DFT results

Formula  Symmetry  Functional  Shortest interatomic contact [angstrom]
Cd₅SSeTe₃  Cm, no. 8  HSE06  2.564
monoclinic Pt$_{10}$GeSi$_{4}$  C2/m  r2SCAN  2.441